According to SevenNet-l3i5 (machine-learned potential), BCSi4Ti12 in P-62m (+0.8% biaxial strain parallel to (0001)) has a volume per atom of 14.6 A^3/atom.
At the mBJ level, InN8Sc7 in P2/m shows a calculated lowest direct band-gap energy E_dir of 1.369 eV.
According to DFT-PBE, As3In4P in P3m1 has a volume per atom of 28.7 A^3/atom.
According to DFT (LDA), a two-dimensional crystal of As2BiSbSe3Te3 has a calculated lowest direct band-gap energy E_dir of 0.778 eV.
At the PET-MAD-S 1.6 (machine-learned potential) level, rhombohedral antimony in R-3m (uniaxially strained by +1% along [11-20]) shows an energy difference ΔE with respect to the unstrained lattice of 0.522 meV per atom and a uniaxial stress σ (positive in tension) of 0.542 GPa.
At the LDA (VWN) level, AgGe2Y2 in P4/mbm (+2% biaxial strain parallel to (100)) (remark: doubtful: the average over energy may be far from the value at the Fermi level itself, and can even change the other way) shows a density of states N(E) averaged over approximately E_F ± 0.2 eV of 0.511 states/eV per atom.
According to DFT-r2SCAN, a two-dimensional crystal of NbTe4W has a workfunction of 5.04 eV.
According to MACE-MPA-0 (machine-learned potential), Nb2O9Pb3Zr in P4mm (uniaxial ε_[001] = +1.6%, ε_⊥ = 0) has an energy difference ΔE with respect to the unstrained lattice of 1.785 meV per atom and a uniaxial stress σ (positive in tension) of 2.300 GPa.
At the rev-vdW-DF2 level, PSnTe3 in C2/m shows a calculated band gap of 0.00 eV.
At the HSE03 level, ScGa3Al2N6 in P3m1 shows a calculated band gap of 3.48 eV.
At the DFT-PBEsol level, GeO8Si2Sn in Pm (+0.75% biaxial strain parallel to (001)) shows a unit-cell parameter a of 4.394 Å, a unit-cell edge length b of 2.888 Å, a c-axis lattice parameter of 8.820 Å, a ρ of 5.570 g cm⁻³, a mean NN distance of 1.836 Å and a shortest bond length from Si to its first coordination sphere of 1.777 Å.
At the DFT-PBE level, AuSn2 in Pbca (+1.5% biaxial strain parallel to (001)) shows a maximum first-shell bond length around gold of 2.895 Å and a (001) out-of-plane strain of -1.610 %.
According to MS2, MoS6Se2W3 in Imm2 (+2% biaxial strain parallel to (010)) has a calculated lowest direct band-gap energy E_dir of 0.982 eV.
At the HSE06@PBE level, GeN2OSi in Cc (+1.5% biaxial strain parallel to (001)) shows a calculated lowest direct band-gap energy E_dir of 5.171 eV.
At the MACE-MPA-0 (machine-learned potential) level, PtCu3 in Pm-3m (on the lattice of PtNi3) shows a speed of sound (longitudinal, polycrystalline) of 4.877 km s⁻¹, a shear sound speed (polycrystalline) of 2.331 km s⁻¹ and an elastic Debye temperature θ_D of 338.9 K.
At the DFT (LDA) level, CuPtSb in F-43m shows a formation enthalpy of -0.17 eV/atom.